At the r2SCAN+D3(BJ) level, C3H6NSb (space group C2/c) (at 1 GPa) shows a lowest zone-centre optic mode frequency (negative when imaginary) of 35.02 1/cm.